DFT results

formula; space group; method; result
ordered Mg2.5Zn0.5N2; Pmmn; r²SCAN; "average frequency weighted by the Mg partial VDOS 324 1/cm; average frequency weighted by the Zn partial VDOS 177 1/cm; average frequency weighted by the N partial VDOS 472 1/cm"
Zn2Sc2O5; R3m; r²SCAN; "average frequency weighted by the Zn partial VDOS 175 1/cm; average frequency weighted by the Sc partial VDOS 284 1/cm; average frequency weighted by the O partial VDOS 424 1/cm"
La2CrO2Se2; P-1; r²SCAN; "average frequency weighted by the La partial VDOS 124 1/cm; average frequency weighted by the Cr partial VDOS 183 1/cm; average frequency weighted by the O partial VDOS 390 1/cm; average frequency weighted by the Se partial VDOS 119 1/cm"
VSbO4; I41md; r²SCAN; "DOS-weighted average phonon frequency ω_av 404 1/cm; Debye temperature from the mean lattice vibrational frequency 775 K; max. phononic bandgap width 30 1/cm; energy of zero-point lattice vibrations 75.1 meV per atom; mass-specific isochoric heat capacity at 298 K 0.457 J/g·K"
NaAcPo2; R-3m; r2SCAN+rVV10; "average frequency weighted by the Na partial VDOS 116 1/cm; average frequency weighted by the Ac partial VDOS 74 1/cm; average frequency weighted by the Po partial VDOS 65 1/cm"
NaAgZr2F11; P-1; r²SCAN; "average frequency weighted by the Na partial VDOS 170 1/cm; average frequency weighted by the Ag partial VDOS 157 1/cm; average frequency weighted by the Zr partial VDOS 244 1/cm; average frequency weighted by the F partial VDOS 277 1/cm"
Cr4SiSe8; F-43m; r²SCAN; "average frequency weighted by the Cr partial VDOS 220 1/cm; average frequency weighted by the Si partial VDOS 320 1/cm; average frequency weighted by the Se partial VDOS 153 1/cm"
Pb3O(BO3)F; Pbcm; r2SCAN+rVV10; "average frequency weighted by the Pb partial VDOS 85 1/cm; average frequency weighted by the B partial VDOS 873 1/cm; average frequency weighted by the O partial VDOS 429 1/cm; average frequency weighted by the F partial VDOS 144 1/cm"
Ni2FeAsO6; R3; r2SCAN+U; "average frequency weighted by the Ni partial VDOS 239 1/cm; average frequency weighted by the Fe partial VDOS 241 1/cm; average frequency weighted by the As partial VDOS 302 1/cm; average frequency weighted by the O partial VDOS 478 1/cm"
Gd3SbO7; Cmcm; r²SCAN; "average frequency weighted by the Gd partial VDOS 132 1/cm; average frequency weighted by the Sb partial VDOS 247 1/cm; average frequency weighted by the O partial VDOS 417 1/cm"
Ba2Ca(BO3)2; C2/m; r²SCAN; "average frequency weighted by the Ba partial VDOS 102 1/cm; average frequency weighted by the Ca partial VDOS 248 1/cm; average frequency weighted by the B partial VDOS 884 1/cm; average frequency weighted by the O partial VDOS 442 1/cm"
Bi2CoMnO6; C2/c; r2SCAN+U; "average frequency weighted by the Bi partial VDOS 99 1/cm; average frequency weighted by the Co partial VDOS 206 1/cm; average frequency weighted by the Mn partial VDOS 333 1/cm; average frequency weighted by the O partial VDOS 392 1/cm"
LaTiSbO6; P312; r²SCAN; "average frequency weighted by the La partial VDOS 112 1/cm; average frequency weighted by the Ti partial VDOS 310 1/cm; average frequency weighted by the Sb partial VDOS 234 1/cm; average frequency weighted by the O partial VDOS 435 1/cm"
LiSr2ReN4; P21/m; r²SCAN; "average frequency weighted by the Li partial VDOS 392 1/cm; average frequency weighted by the Sr partial VDOS 135 1/cm; average frequency weighted by the Re partial VDOS 209 1/cm; average frequency weighted by the N partial VDOS 491 1/cm"
BPS4; I222; r2SCAN+rVV10; "average frequency weighted by the B partial VDOS 593 1/cm; average frequency weighted by the P partial VDOS 415 1/cm; average frequency weighted by the S partial VDOS 265 1/cm"
Nb2SnC MAX phase; -; r²SCAN; "average frequency weighted by the Nb partial VDOS 189 1/cm; average frequency weighted by the Sn partial VDOS 127 1/cm; average frequency weighted by the C partial VDOS 550 1/cm"
YbB2O4; Pbcn; r²SCAN; "DOS-weighted average phonon frequency ω_av 562 1/cm; Debye temperature from the mean lattice vibrational frequency 1078 K; max. phononic bandgap width 92 1/cm; energy of zero-point lattice vibrations 104.5 meV per atom; mass-specific isochoric heat capacity at 298 K 0.411 J/g·K"
SrYAgTe3; P21/m; r2SCAN+rVV10; "average frequency weighted by the Ag partial VDOS 81 1/cm; average frequency weighted by the Sr partial VDOS 97 1/cm; average frequency weighted by the Y partial VDOS 130 1/cm; average frequency weighted by the Te partial VDOS 99 1/cm"
CdSnF6; R-3; r²SCAN; "average frequency weighted by the Cd partial VDOS 133 1/cm; average frequency weighted by the Sn partial VDOS 220 1/cm; average frequency weighted by the F partial VDOS 294 1/cm"
antiperovskite Sr3SbN; Pm-3m; r2SCAN+rVV10; "average frequency weighted by the Sr partial VDOS 111 1/cm; average frequency weighted by the Sb partial VDOS 85 1/cm; average frequency weighted by the N partial VDOS 339 1/cm"
ThMn2Ge2; I4/mmm; r²SCAN; "average frequency weighted by the Th partial VDOS 91 1/cm; average frequency weighted by the Mn partial VDOS 185 1/cm; average frequency weighted by the Ge partial VDOS 173 1/cm"
MnOF2; P21/c; r2SCAN+U; "average frequency weighted by the Mn partial VDOS 213 1/cm; average frequency weighted by the O partial VDOS 392 1/cm; average frequency weighted by the F partial VDOS 257 1/cm"
K2PdSe2; Immm; r2SCAN+rVV10; "average frequency weighted by the K partial VDOS 115 1/cm; average frequency weighted by the Pd partial VDOS 146 1/cm; average frequency weighted by the Se partial VDOS 137 1/cm"
Ba2HOAt; C2/m; r2SCAN+rVV10; "average frequency weighted by the Ba partial VDOS 94 1/cm; average frequency weighted by the O partial VDOS 285 1/cm; average frequency weighted by the H partial VDOS 805 1/cm; average frequency weighted by the At partial VDOS 48 1/cm"